When orthorhombic V2O4(SO4) (Pnma) is calculated with r2SCAN+rVV10, the per-atom electron population of the occupied V(3d) states is 2.9, the band center ε_3d − E_VBM of occupied V states is -4.01 eV, the per-atom electron population of the occupied S(3p) states is 1.3, the band center ε_3p − E_VBM of occupied S states is -5.94 eV, the per-atom electron population of the occupied O(2p) states is 4.7 and the band center ε_2p − E_VBM of occupied O states is -2.96 eV.
When tetragonal CaCoPtGe2 (I-4m2) is calculated with r2SCAN, the density of states at the Fermi level is 0.34 per eV per atom.
We ran r2SCAN+U on tetragonal CaZnNiF6 (P42nm) and found that its electric field gradient V_zz at Ca is 2.33 ×10²¹ V/m², its asymmetry parameter of the electric field gradient at Ca is 0.04, its Ca quadrupolar coupling magnitude is 2.30 MHz, its highest NQR transition frequency for Ca is 0.493 MHz, its electric field gradient V_zz at Zn is 1.67 ×10²¹ V/m² and its asymmetry parameter of the electric field gradient at Zn is 0.10.
When monoclinic C18H19BrO2 (P21) is calculated with r2SCAN+rVV10, the ΔH_f is -0.13 eV/atom.
When La2Ag5Zn3 (Ibam) is calculated with r2SCAN, the electric field gradient V_zz at La is -2.12 ×10²¹ V/m², the asymmetry parameter of the electric field gradient at La is 0.32, the La quadrupolar coupling magnitude is 10.6 MHz and the highest NQR transition frequency for La is 2.24 MHz.
When Pt2Cu2Au3 (P-1) is calculated with r2SCAN, the nearest-neighbour bond length d(Cu–Au) is 2.70 Å, the nearest-neighbour bond length d(Pt–Cu) is 2.73 Å and the d_NN(Au–Au) is 2.74 Å.
We ran r2SCAN+U+rVV10 on rhombohedral MnHfCl6 (R-3) and found that its effective hole mass parallel to the ab plane is 3.9 m₀ and its hole effective mass along the c axis is 15 m₀.
When hexagonal Sc2Fe3Ir (P63/mmc) is calculated with r2SCAN, the net magnetization is 0.82 T and the spin polarisation at the Fermi level is -10 %.
When triclinic CsHg2MnBr8 (P-1) is calculated with r2SCAN+U+rVV10, the average volume per atom is 31.2 Å3/atom.
When cubic BaPd3Rh4O12 (Im-3) is calculated with r2SCAN, the single-crystal elastic constant C11 is 346 GPa, the single-crystal elastic constant C12 is 167 GPa and the single-crystal elastic constant C44 is 80.3 GPa.
When monoclinic CuSeF (P2/m) is calculated with r2SCAN, the largest local spin moment inside an integration sphere is 0.22 Bohr magnetons.
We ran r2SCAN+U on Magnéli phase Ti5O9 and found that its magnetic moment per atom is 0.00 μB per atom.
We ran r2SCAN on monoclinic Pd2Al5 (C2/c) and found that its reflectivity at 450 nm is 60 %, its reflectivity at 550 nm is 57 %, its reflectivity at 633 nm is 58 % and its reflectivity at 650 nm is 58 %.
When orthorhombic Na3PaS4 (Cmmm) is calculated with r2SCAN, the bulk modulus divided by modulus of rigidity is 1.66, the speed of longitudinal sound waves is 4.21 km s⁻¹, the v_t is 2.43 km s⁻¹, the mean acoustic wave velocity is 2.70 km s⁻¹, the Debye temperature θ_D is 283 K and the minimum lattice thermal conductivity is 0.63 W/(m·K).
We ran r2SCAN+rVV10 shifted to the HSE06 gap on monoclinic Na3Ce2PuTe6 (C2/m) and found that its index of refraction at 589 nm for light polarized perpendicular to the ab-plane is 2.43, its RI at 589 nm (along b) is 2.69 and its refractive index n_a at 589 nm is 2.78.
When trigonal TlMgNpBr6 (P-31c) is calculated with r2SCAN+U, the energy above the hull (EAH) is 42 meV per atom and the ρ is 4.81 g cm⁻³.